Relaxed structures from a DFT study of an N dangling bond (backed by three Ga) near the interface of Al2O3 on GaN(0001)

They can include metastable forms and reference structures, such as a clean host or a free molecule. Learned potentials proposed many of the starting structures, and made any amorphous part.

A reaction's end (Al52Ga75H6N75O79), relaxed in HSE06:
287
Lattice="11.4785 0 0 -0.4415 11.47 0 -0.3313 -0.3754 23.6772" pbc="T T T"
N 7.851 5.496 0.048
N 0.791 10.074 0.043
N 8.732 2.458 0.124
N 2.514 3.998 0.065
N 10.943 4.783 0.143
N 6.533 0.17 0.24
N 4.739 6.263 0.181
N 6.955 8.556 0.158
N 3.899 9.357 0.189
N 0.321 1.682 0.265
N 1.675 7.054 0.264
N 10.033 7.831 0.301
N 9.152 10.892 0.281
Ga 5.151 1.48 0.675
Ga 2.154 2.191 0.71
Ga 7.341 3.738 0.68
Ga 2.541 10.62 0.745
Ga 10.46 3.009 0.802
Ga 4.299 4.463 0.75
Ga 1.22 5.235 0.806
Ga 9.562 6.004 0.814
Ga 6.548 6.751 0.778
Ga 3.471 7.57 0.826
Ga 0.333 8.347 0.844
Ga 5.66 9.827 0.831
Ga 10.96 11.323 0.818
Ga 8.294 0.729 0.857
Ga 8.675 9.088 0.889
N 5.177 1.44 2.666
N 2.109 2.2 2.682
N 10.489 2.974 2.746
N 7.385 3.728 2.681
N 4.296 4.488 2.715
N 1.22 5.258 2.749
N 6.522 6.786 2.737
N 2.533 10.619 2.711
N 8.281 0.69 2.784
N 9.602 6.014 2.762
N 3.428 7.561 2.762
N 0.345 8.325 2.776
N 8.714 9.091 2.812
N 5.64 9.853 2.767
N 10.945 11.365 2.757
Ga 3.425 0.932 3.347
Ga 5.629 3.213 3.335
Ga 6.5 0.183 3.371
Ga 0.346 1.694 3.364
Ga 8.713 2.483 3.382
Ga 2.541 3.973 3.368
Ga 10.933 4.751 3.397
Ga 7.83 5.497 3.367
Ga 4.754 6.27 3.361
Ga 1.665 7.039 3.399
Ga 10.048 7.803 3.397
Ga 6.947 8.567 3.41
Ga 3.861 9.355 3.376
Ga 0.79 10.106 3.41
Ga 9.169 10.882 3.409
N 6.509 0.179 5.32
N 3.416 0.931 5.306
N 0.339 1.688 5.322
N 8.728 2.466 5.336
N 5.634 3.22 5.297
N 2.532 3.979 5.326
N 10.934 4.747 5.348
N 7.838 5.512 5.319
N 4.751 6.285 5.314
N 1.655 7.037 5.346
N 10.052 7.804 5.346
N 3.859 9.352 5.327
N 6.957 8.584 5.352
N 0.776 10.1 5.351
N 9.174 10.878 5.354
Ga 4.308 4.496 5.93
Ga 11.382 -0.089 5.994
Ga 8.278 0.677 5.97
Ga 5.178 1.444 5.951
Ga 2.096 2.195 5.976
Ga 10.499 2.959 5.981
Ga 7.395 3.734 5.96
Ga 1.216 5.256 5.992
Ga 9.6 6.02 5.971
Ga 6.521 6.792 5.955
Ga 3.424 7.562 5.953
Ga 0.336 8.315 5.991
Ga 8.735 9.088 5.981
Ga 5.626 9.867 5.963
Ga 2.536 10.624 5.977
N -0.085 -0.102 7.948
N 8.283 0.667 7.923
N 5.167 1.448 7.897
N 2.088 2.194 7.937
N 10.509 2.949 7.94
N 7.403 3.737 7.91
N 4.307 4.507 7.873
N 9.597 6.016 7.921
N 6.532 6.812 7.9
N 3.418 7.569 7.902
N 0.338 8.307 7.943
N 8.754 9.088 7.929
N 5.624 9.881 7.909
N 2.523 10.623 7.923
N 1.208 5.256 7.961
Ga 8.729 2.45 8.543
Ga 5.624 3.228 8.511
Ga 2.563 3.976 8.537
Ga 4.761 6.297 8.491
Ga 6.967 8.616 8.521
Ga 3.856 9.36 8.538
Ga 6.501 0.202 8.563
Ga 3.416 0.924 8.578
Ga 0.336 1.663 8.623
Ga 10.895 4.744 8.58
Ga 7.833 5.526 8.563
Ga 1.669 7.051 8.575
Ga 10.055 7.784 8.586
Ga 0.78 10.078 8.612
Ga 9.185 10.876 8.582
N 5.62 3.248 10.44
N 4.775 6.319 10.413
N 6.473 0.258 10.513
N 3.391 0.916 10.532
N 8.736 2.456 10.479
N 2.595 3.975 10.495
N 7.804 5.533 10.526
N 10.058 7.751 10.537
N 6.977 8.672 10.453
N 3.845 9.374 10.474
N 9.208 10.886 10.529
N 0.33 1.629 10.615
N 10.868 4.743 10.555
N 1.693 7.024 10.558
N 0.791 10.013 10.575
Ga 7.384 3.716 11.049
Ga 1.217 5.212 11.001
Ga 10.471 2.928 11.145
Ga 4.369 4.557 11.069
Ga 6.503 6.875 11.075
Ga 3.484 7.589 11.08
Ga 8.764 9.109 11.093
Ga 5.617 9.93 11.068
Ga 8.273 0.674 11.175
Ga 5.123 1.522 11.178
Ga 2.11 2.206 11.165
Ga 0.33 8.229 11.248
Ga 2.528 10.602 11.205
Ga 9.527 6.022 11.275
Ga -0.517 11.263 11.3
H 8.314 0.633 12.715
O 1.1 5.013 12.832
O 6.58 7.401 12.837
O 7.312 3.35 12.869
O 4.783 4.786 12.913
O 3.894 7.528 12.88
O 9.074 8.964 12.921
O 5.306 10.029 12.878
O 4.722 1.966 12.964
O 1.849 2.429 12.995
O 10.413 3.002 13.086
O 9.036 6.143 13.138
O 0.22 7.83 13.144
O -0.251 10.698 13.099
O 2.54 10.808 13.083
Al 8.139 7.679 13.665
Al 5.612 3.314 13.75
Al 0.557 3.554 13.772
Al 5.294 8.423 13.803
Al 8.735 2.915 13.889
Al 4.06 6.091 13.897
Al 0.853 6.371 13.926
Al 4.133 10.934 13.968
Al 10.568 9.19 14.074
Al 1.131 11.074 14.316
Al 2.933 2.346 14.42
O 2.455 6.186 14.727
O 8.69 1.345 14.756
O 6.968 8.643 14.844
O -0.26 5.26 14.852
Al 9.362 5.759 14.917
O 5.582 0.487 15
O 4.152 3.573 14.99
O 4.268 9.451 14.981
O 5.081 6.884 15.066
O 9.625 7.648 15.103
O 0.477 0.737 15.221
O 3.131 0.695 15.165
O 6.68 2.985 15.217
O 8.967 4.055 15.165
O 0.699 9.542 15.219
O 9.457 10.273 15.213
O 1.437 3.093 15.295
Al 10.193 0.525 15.374
Al 7.061 1.187 15.585
O 7.533 5.973 15.68
Al 7.975 9.661 15.917
Al 6.502 7.352 16.122
Al 7.458 4.247 16.273
Al 4.545 0.849 16.494
Al 2.488 6.519 16.46
O 7.278 11.108 16.549
Al 0.696 2.024 16.62
Al -0.106 5.189 16.648
Al 4.33 3.95 16.715
Al 4.104 9.189 16.669
O 10.375 1.572 16.788
O 0.769 6.704 16.786
O 2.667 8.215 16.829
Al 0.952 8.895 16.853
O 9.757 5.864 16.959
Al 9.578 7.64 17.035
O 7.949 8.313 17.08
O 6.183 1.452 17.202
O 3.831 2.354 17.282
O 5.907 4.516 17.356
O 3.196 5.204 17.39
O 5.348 8.075 17.359
O 10.73 8.917 17.439
O 0.171 3.674 17.474
O 4.017 10.773 17.476
O 8.509 3.855 17.751
Al 9.52 2.47 18
Al 7.158 0.356 18.066
O 1.549 1.393 18.117
O 1.531 9.778 18.429
O 8.517 1.178 18.727
Al 9.05 5.384 18.692
Al 3.286 2.301 18.962
O 9.664 7.231 19.009
Al 1.576 -0.075 19.146
Al 5.074 7.684 19.065
Al 10.296 9.348 19.115
Al 5.881 4.634 19.181
Al 0.317 3.54 19.342
O 5.936 10.797 19.258
O -0.606 11.063 19.313
O 10.556 2.268 19.44
O 2.153 3.672 19.379
O 10.697 4.999 19.403
Al 2.925 5.324 19.371
O 4.641 6.014 19.39
O 1.644 6.633 19.422
O 3.748 8.817 19.434
O 8.709 10.144 19.385
Al 4.124 10.647 19.374
O 3.411 0.581 19.598
Al 1.942 8.434 19.647
Al 9.885 0.544 19.681
O 4.806 3.27 19.672
O 7.523 5.2 19.702
Al -0.23 6.683 19.828
O 6.494 8.105 19.946
Al 7.139 9.684 19.872
O 0.105 8.503 20.091
O 1.237 11.035 21.091
H 0.534 1.066 21.334
H 0.238 1.749 21.309
O 0.534 3.757 21.283
O 3.055 5.149 21.297
O 4.005 10.6 21.335
O 9.308 0.649 21.404
O 6.727 2.103 21.353
O 3.391 2.271 21.544
Al 5.228 2.946 21.549
O 5.796 4.775 21.539
O 2.048 8.553 21.481
O 8.958 3.866 21.592
O 10.747 6.332 21.559
O 7.254 9.754 21.641
Al 3.185 0.427 21.669
Al 7.588 5.13 21.651
O 8.003 6.917 21.734
O 4.835 7.632 21.748
Al 2.233 3.656 21.841
O 10.03 9.261 21.758
Al 0.495 9.522 21.774
Al 8.334 2.145 21.919
Al 10.588 4.549 21.947
Al 6.625 8.073 21.896
Al 4.477 5.894 22.001
Al 3.659 8.981 22.008
Al 8.772 10.487 22.136
Al 9.602 7.536 22.155
H 6.238 -0.241 22.899
H -0.045 1.292 22.927
H 1.349 6.711 22.923
N 3.083 0.504 23.648
N 5.248 2.862 23.655

A reaction's end (Al52Ga75H6N75O79), relaxed in HSE06:
287
Lattice="11.4785 0 0 -0.4415 11.47 0 -0.3313 -0.3754 23.6772" pbc="T T T"
N 7.851 5.496 0.048
N 0.791 10.074 0.044
N 8.732 2.458 0.125
N 2.513 3.998 0.066
N 10.942 4.782 0.143
N 6.532 0.17 0.241
N 4.739 6.262 0.181
N 6.955 8.556 0.158
N 3.899 9.357 0.189
N 0.32 1.682 0.265
N 1.674 7.054 0.264
N 10.032 7.831 0.301
N 9.151 10.892 0.281
Ga 5.15 1.48 0.675
Ga 2.153 2.191 0.71
Ga 7.34 3.738 0.68
Ga 2.54 10.62 0.745
Ga 10.459 3.009 0.802
Ga 4.298 4.463 0.751
Ga 1.219 5.234 0.807
Ga 9.561 6.004 0.815
Ga 6.547 6.751 0.778
Ga 3.471 7.57 0.827
Ga 0.332 8.347 0.844
Ga 5.659 9.826 0.832
Ga 10.96 11.322 0.818
Ga 8.293 0.728 0.857
Ga 8.675 9.088 0.889
N 5.176 1.439 2.667
N 2.108 2.2 2.682
N 10.489 2.973 2.746
N 7.385 3.727 2.681
N 4.296 4.487 2.715
N 1.22 5.257 2.749
N 6.522 6.786 2.737
N 2.532 10.619 2.711
N 8.281 0.69 2.784
N 9.602 6.014 2.763
N 3.428 7.56 2.763
N 0.344 8.325 2.777
N 8.713 9.091 2.812
N 5.639 9.853 2.768
N 10.945 11.365 2.757
Ga 3.425 0.932 3.347
Ga 5.629 3.213 3.335
Ga 6.499 0.183 3.371
Ga 0.346 1.693 3.364
Ga 8.713 2.483 3.382
Ga 2.541 3.973 3.369
Ga 10.933 4.75 3.397
Ga 7.829 5.496 3.368
Ga 4.754 6.269 3.361
Ga 1.664 7.038 3.399
Ga 10.047 7.802 3.397
Ga 6.947 8.566 3.41
Ga 3.861 9.354 3.377
Ga 0.789 10.105 3.41
Ga 9.169 10.881 3.409
N 6.509 0.178 5.32
N 3.416 0.93 5.307
N 0.339 1.688 5.322
N 8.728 2.466 5.337
N 5.634 3.22 5.297
N 2.531 3.979 5.326
N 10.933 4.747 5.349
N 7.838 5.512 5.319
N 4.751 6.285 5.315
N 1.655 7.037 5.346
N 10.052 7.804 5.347
N 3.858 9.352 5.327
N 6.957 8.584 5.352
N 0.776 10.099 5.351
N 9.173 10.877 5.354
Ga 4.307 4.495 5.93
Ga 11.382 -0.09 5.995
Ga 8.278 0.677 5.97
Ga 5.178 1.444 5.951
Ga 2.095 2.195 5.976
Ga 10.499 2.959 5.981
Ga 7.395 3.734 5.96
Ga 1.216 5.256 5.992
Ga 9.6 6.02 5.972
Ga 6.521 6.792 5.955
Ga 3.424 7.562 5.954
Ga 0.335 8.315 5.992
Ga 8.735 9.088 5.981
Ga 5.626 9.867 5.963
Ga 2.536 10.623 5.977
N -0.085 -0.102 7.949
N 8.283 0.666 7.923
N 5.166 1.447 7.897
N 2.087 2.194 7.937
N 10.509 2.948 7.941
N 7.402 3.736 7.91
N 4.307 4.507 7.873
N 9.597 6.016 7.921
N 6.532 6.812 7.9
N 3.418 7.569 7.902
N 0.338 8.306 7.944
N 8.754 9.087 7.929
N 5.623 9.881 7.91
N 2.523 10.622 7.923
N 1.207 5.256 7.961
Ga 8.729 2.45 8.543
Ga 5.624 3.228 8.51
Ga 2.563 3.975 8.537
Ga 4.76 6.296 8.491
Ga 6.967 8.615 8.521
Ga 3.855 9.36 8.538
Ga 6.501 0.202 8.563
Ga 3.415 0.923 8.579
Ga 0.336 1.663 8.623
Ga 10.895 4.744 8.58
Ga 7.833 5.526 8.563
Ga 1.669 7.051 8.575
Ga 10.055 7.784 8.586
Ga 0.78 10.078 8.613
Ga 9.185 10.876 8.582
N 5.62 3.248 10.44
N 4.775 6.318 10.414
N 6.473 0.257 10.512
N 3.391 0.916 10.532
N 8.735 2.456 10.48
N 2.594 3.975 10.495
N 7.804 5.532 10.527
N 10.058 7.751 10.537
N 6.977 8.671 10.453
N 3.845 9.374 10.475
N 9.208 10.885 10.529
N 0.33 1.628 10.615
N 10.867 4.743 10.555
N 1.693 7.024 10.558
N 0.791 10.012 10.576
Ga 7.384 3.716 11.049
Ga 1.217 5.211 11.001
Ga 10.47 2.927 11.145
Ga 4.369 4.556 11.069
Ga 6.503 6.874 11.075
Ga 3.484 7.589 11.08
Ga 8.764 9.109 11.094
Ga 5.617 9.929 11.068
Ga 8.272 0.674 11.175
Ga 5.124 1.521 11.177
Ga 2.11 2.206 11.166
Ga 0.329 8.229 11.248
Ga 2.528 10.602 11.205
Ga 9.527 6.021 11.275
Ga -0.517 11.263 11.301
H 8.314 0.633 12.715
O 1.099 5.013 12.832
O 6.58 7.4 12.838
O 7.312 3.35 12.87
O 4.782 4.785 12.913
O 3.894 7.527 12.879
O 9.074 8.964 12.921
O 5.307 10.028 12.878
O 4.725 1.963 12.963
O 1.848 2.429 12.996
O 10.412 3.002 13.086
O 9.036 6.143 13.139
O 0.219 7.83 13.145
O -0.25 10.698 13.1
O 2.54 10.809 13.084
Al 5.611 3.313 13.75
Al 8.139 7.679 13.665
Al 0.555 3.554 13.773
Al 5.294 8.422 13.803
Al 8.735 2.915 13.889
Al 4.06 6.09 13.896
Al 0.852 6.37 13.926
Al 4.134 10.933 13.967
Al 10.568 9.19 14.074
Al 1.131 11.075 14.317
Al 2.929 2.346 14.424
O 2.455 6.185 14.727
O 8.689 1.345 14.756
O 6.967 8.643 14.844
O -0.261 5.259 14.852
Al 9.361 5.758 14.917
O 5.58 0.486 15.001
O 4.15 3.572 14.99
O 4.267 9.451 14.981
O 5.081 6.883 15.066
O 9.625 7.647 15.103
O 0.474 0.737 15.221
O 3.127 0.696 15.168
O 6.678 2.984 15.217
O 8.966 4.054 15.165
O 0.698 9.543 15.219
O 9.456 10.272 15.213
O 1.434 3.093 15.296
Al 10.191 0.525 15.375
Al 7.059 1.186 15.586
O 7.532 5.973 15.681
Al 7.974 9.66 15.917
Al 6.502 7.352 16.121
Al 7.457 4.246 16.273
Al 4.544 0.848 16.494
Al 2.487 6.518 16.46
O 7.277 11.107 16.549
Al 0.694 2.023 16.621
Al -0.107 5.188 16.648
Al 4.329 3.95 16.715
Al 4.104 9.188 16.668
O 10.373 1.57 16.79
O 0.768 6.703 16.786
O 2.666 8.215 16.828
Al 0.952 8.895 16.853
O 9.756 5.864 16.959
Al 9.578 7.64 17.034
O 7.948 8.313 17.08
O 6.181 1.452 17.202
O 3.83 2.353 17.282
O 5.907 4.515 17.357
O 3.195 5.204 17.39
O 5.347 8.075 17.358
O 10.729 8.916 17.438
O 0.169 3.673 17.475
O 4.016 10.772 17.476
O 8.508 3.854 17.751
Al 9.518 2.469 18.001
Al 7.157 0.356 18.067
O 1.547 1.392 18.117
O 1.53 9.778 18.429
O 8.516 1.178 18.728
Al 9.049 5.384 18.692
Al 3.285 2.301 18.963
O 9.664 7.232 19.009
Al 1.575 -0.076 19.146
Al 5.074 7.684 19.064
Al 10.295 9.347 19.115
Al 5.88 4.634 19.182
Al 0.316 3.539 19.342
O 5.935 10.796 19.258
O -0.607 11.062 19.313
O 10.555 2.267 19.44
O 2.152 3.672 19.379
O 10.696 4.999 19.404
Al 2.924 5.324 19.371
O 4.64 6.014 19.389
O 1.643 6.633 19.422
O 3.747 8.816 19.434
O 8.708 10.144 19.385
Al 4.123 10.646 19.373
O 3.41 0.58 19.598
Al 1.942 8.434 19.647
Al 9.884 0.543 19.682
O 4.806 3.269 19.672
O 7.522 5.2 19.702
Al -0.231 6.683 19.828
O 6.494 8.105 19.946
Al 7.138 9.684 19.872
O 0.104 8.503 20.092
O 1.236 11.035 21.092
H 0.53 1.064 21.333
H 0.234 1.748 21.31
O 0.533 3.757 21.283
O 3.054 5.148 21.297
O 4.005 10.599 21.335
O 9.307 0.648 21.404
O 6.727 2.103 21.352
O 3.39 2.27 21.544
Al 5.227 2.945 21.549
O 5.795 4.774 21.539
O 2.047 8.553 21.481
O 8.957 3.865 21.592
O 10.746 6.332 21.56
O 7.253 9.753 21.641
Al 3.184 0.426 21.669
Al 7.588 5.129 21.652
O 8.002 6.917 21.734
O 4.835 7.631 21.748
Al 2.232 3.656 21.841
O 10.029 9.261 21.758
Al 0.494 9.522 21.774
Al 8.333 2.144 21.919
Al 10.588 4.549 21.947
Al 6.624 8.072 21.896
Al 4.477 5.894 22.001
Al 3.659 8.98 22.009
Al 8.771 10.486 22.136
Al 9.601 7.536 22.155
H 6.237 -0.241 22.899
H -0.047 1.291 22.927
H 1.349 6.71 22.923
N 3.082 0.503 23.648
N 5.247 2.862 23.655
